DFT results

clean Cu(111), F atom (bonded to Hf; one of 2 alike) of intact adsorbed HfF4, coverage = 1.14/nm2 / r²SCAN ΔSCF on r²SCAN+rVV10 geometries (remark: its lab check passed, but had no case like this) / F 1s core-level binding energy relative to EF (calibrated against one experimental peak) 684.71 eV
bare m-ZrO2(-111) surface, F atom (in C4F4; bonded to C, and to Zr of the surface) of reacted hexafluorobutadiene (split into C4F4 (on O and Zr) and 2 × F (on Zr)), coverage = 0.75/nm2 / HSE06 ΔSCF on r²SCAN+rVV10 geometries (remark: its lab check passed, but had no case like this; other products may be lower) / fluorine 1s ionisation energy referred to the adsorbate-free surface's vacuum level after calibration against a single measured line 691.61 eV
adsorbate-free (111) surface of CoSi2 with Si/Co/Si as its top three atomic layers, F atom (bonded to Si of the surface; one of 3 alike) of reacted ClF3 (split into Cl (on Si) and 3 × F (on Si)), coverage = 0.91/nm2 / PBEsol ΔSCF on r²SCAN+rVV10 geometries (remark: its lab check passed, but had no case like this; other products may be lower) / F 1s core-level binding energy relative to EF (calibrated against one experimental peak) 685.07 eV
clean W(110), F atom (bonded to C, and to W of the surface) of intact adsorbed hexafluoroacetylacetone (enol), coverage = 0.88/nm2 / r²SCAN ΔSCF on r²SCAN+rVV10 geometries (remark: its lab check passed, but had no case like this) / F 1s core-level binding energy relative to EF (calibrated against one experimental peak) 687.32 eV
amorphous Al2O3 surface with F at an areal density of 7.2 atoms/nm², surface F atom (bonded to 2 Al; 0.2 Å above the adsorbate-free surface's top heavy atom) beside intact adsorbed SiF4, coverage = 0.90/nm2 / r²SCAN ΔSCF on r²SCAN+rVV10 geometries (remark: its lab check passed, but had no case like this; one small patch, and a learned potential made the glass; the surface is metastable, as it has a lower form; at best metastable, as a reacted form is lower; a bond of the surface opens) / fluorine 1s ionisation energy referred to the adsorbate-free surface's vacuum level after calibration against a single measured line 692.98 eV
bare m-HfO2(-111) surface, F atom (in F5Mo; bonded to Mo, and to 2 Hf of the surface) of the adsorbed product of the step MoF6 → MoF5* + F*, coverage = 0.76/nm2 / PBEsol ΔSCF on r²SCAN+rVV10 geometries (remark: its lab check passed, but had no case like this; the product may have lower forms) / fluorine 1s ionisation energy referred to the adsorbate-free surface's vacuum level after calibration against a single measured line 690.18 eV
Si(111), with one F on each top Si atom, surface F atom (bonded to Si, and to Hf of the adsorbate; level with the adsorbate-free surface's top heavy atom) beside reacted HfCl4 (split into Cl3FHf (with F from the slab, on F) and Cl (on Si)), coverage 0.87 per nm² / PBEsol ΔSCF on r²SCAN+rVV10 geometries (remark: its lab check passed, but had no case like this; an idealized termination; other products may be lower) / fluorine 1s ionisation energy referred to the adsorbate-free surface's vacuum level after calibration against a single measured line 692.35 eV
a-InGaZnO4 with OH coverage of 6.9 nm⁻², F atom (in F5W; bonded to W, and to Ga of the surface) of the adsorbed product of the step O-H* + WF6 → O-WF5* + HF, coverage = 0.86/nm2 / PBEsol ΔSCF on r²SCAN+rVV10 geometries (remark: its lab check passed, but had no case like this; one small patch, and a learned potential made the glass; the surface is metastable, as it has a lower form; the product may have lower forms) / fluorine 1s ionisation energy referred to the adsorbate-free surface's vacuum level after calibration against a single measured line 690.35 eV
bare RuAl(110) surface, F atom (bonded to Al of the surface) of reacted SF4 (split into FS (on Ru), F (on Al) and 2 × F (on Al and Ru)), coverage = 1.00/nm2 / PBEsol ΔSCF on r²SCAN+rVV10 geometries (remark: its lab check passed, but had no case like this; other products may be lower) / F 1s core-level binding energy relative to EF (calibrated against one experimental peak) 684.07 eV
SiO2 on Si(001) (model 2), added F atom (bonded to 1 Si at 1.61 Å; 0.2 Å into the amorphous SiO2 from the interface) at a regular Si-Si bond with added 2 F (charge 0; 1.1 Å into the Si from the interface) in a stack / r²SCAN ΔSCF on HSE06 geometries (remark: atoms' shifts narrowly missed their lab check; one small model of the interface) / B.E. of the F 1s photoelectron line w.r.t. Ev of Si, after calibration to one measured line 685.77 eV
Si0.5Ge0.5(100)(2×1) surface with one hydrogen atom bonded to each end of every dimer, F atom (bonded to Si of the surface; one of 2 alike) of reacted F2 (split into 2 × F (on Si)), coverage = 0.82/nm2 / HSE06 ΔSCF on r²SCAN+rVV10 geometries (remark: one random arrangement of the alloy; other products may be lower) / fluorine 1s ionisation energy referred to the adsorbate-free surface's vacuum level after calibration against a single measured line 690.61 eV
amorphous Al2O3/amorphous InGaZnO4 heterostructure, added F atom (bonded to 2 Al at 1.89 to 1.90 Å and 1 In at 2.40 Å; 0.7 Å into the amorphous Al2O3 from the interface) at an O vacancy with added 2 F (charge 0; 0.5 Å into the amorphous Al2O3 from the interface) in a stack / PBEsol ΔSCF on HSE06 geometries (remark: atoms' shifts narrowly missed their lab check; one small model of the interface; includes a wider rearrangement of the stack; atoms move off their sites) / F 1s peak position (binding energy, amorphous InGaZnO4 VBM at zero, calibrated to one experimental peak) 684.42 eV